Calculated properties

Q: What does LDA give for SrSnS₃ (Pm3̄m, #221) (at 12 GPa)?
A: The Poisson's ratio from the Hill-averaged bulk and shear moduli is 0.338, the longitudinal wave speed c_L in a polycrystal is 6.159 km/s, the transverse sound velocity v_t of the polycrystalline aggregate is 3.046 km/s and the Debye temperature from elastic constants is 367.6 K.